Q: What does r²SCAN give for the (110) facet of tetragonal RhPdZnAl in P4mm (film thickness 6.4 Å)?
A: The surface formation energy is 1.68 J m⁻².

Q: What does r²SCAN give for a neutral Sb vacancy (7-fold site) in La3ZrSb5 in P63/mcm (36-atom cell)?
A: The average outward displacement of the defect's nearest neighbors is 0.119 Å and the largest displacement magnitude among host-lattice atoms is 0.179 Å.